Computed values

C₆H₈N₃O₉PPb [P1̄]
functional: r²SCAN+rVV10
electrons per atom (filled shells, H 1s): 0.6
band centre from the valence band top (filled shells, H 1s): -5.63 eV

Ba₆PTe₂Br₃ [C2/m]
functional: r²SCAN+rVV10
states at the Fermi level per eV per atom of its element (Ba 5d): 0.65
states at the Fermi level per eV per atom of its element (P 3p): 0.043
states at the Fermi level per eV per atom of its element (Te 5s): 0.002
states at the Fermi level per eV per atom of its element (Te 5p): 0.032
states at the Fermi level per eV per atom of its element (Br 4p): 0.027